With DFT (r2SCAN), we obtain for Be on Ga's site next to interstitial H in zinc-blende GaAs [F-43m] (charge 0) a Bader effective charge of an individual As atom at a distance of 2.4 Å from the defect center of -0.22 e, a mean QTAIM charge q(As) of 3 atoms 2.5 Å from the centre of the defect of -0.98 e, a mean QTAIM charge q(Ga) of 3 atoms 3.8 Å from the centre of the defect of 0.66 e, a mean QTAIM charge q(Ga) of 4 atoms 4.0 Å from the centre of the defect of 0.67 e and a mean QTAIM charge q(Ga) of 3 atoms 4.3 Å from the centre of the defect of 0.66 e. Calculations on a surface As atom (bonded to 3 In, and to Mo of the adsorbate; 0.4 Å below the adsorbate-free surface's top heavy atom) beside the adsorbed product of the step MoO2Cl2 → MoO2Cl* + Cl* on pristine InAs (110) facet (coverage 0.64 per nm²) with r2SCAN on r2SCAN+rVV10 geometries (remark: the product may have lower forms) yield a Q_Bader of As (ground state) of -0.74 e and a final-state Bader charge of As, including the core-hole charge of -0.77 e. With DFT (r2SCAN), we obtain for the Zn–H complex (Zn(Ga)–H(i)) in CuAu-type In0.5Ga0.5As (In and Ga in alternate (001) planes (the real alloy is mostly random), charge 0, atom: As with 1 H at 1.52 Å, 1 Ga at 2.46 Å and 2 In at 2.64 Å, 1.5 Å from the defect) a QTAIM atomic charge of As in the ground state of -0.27 e and a Δq_Bader(As) relative to the pristine bulk of 0.42 e. With DFT (r2SCAN), we obtain for As on Si's site next to Sc on Si's site in 4H-SiC [P63mc] (4H polytype, charge 0, on the Si site with 4 C at 1.89 to 1.90 Å and the Si site with 4 C at 1.88 to 1.89 Å, atom: As with 4 C at 1.88 to 1.94 Å, part of the defect) a QTAIM atomic charge of As in the ground state of 1.30 e. With DFT (r2SCAN), we obtain for BAs [F-43m] a net Bader charge of As on the site with 4 B nearest neighbors of -0.21 e and a net Bader charge of B on the site with 4 As nearest neighbors of 0.21 e. Calculations on the C–Te complex (C(As)–Te(As)) in zinc-blende AlAs (charge 0) with DFT (r2SCAN) yield a mean QTAIM charge q(As) of 4 atoms 5.2 Å from the centre of the defect of -1.98 e, a Bader effective charge of an individual As atom at a distance of 5.9 Å from the defect center of -1.99 e, a Bader effective charge of an individual As atom at a distance of 6.1 Å from the defect center of -1.99 e and a mean QTAIM charge q(Al) of 2 atoms 6.4 Å from the centre of the defect of 1.99 e.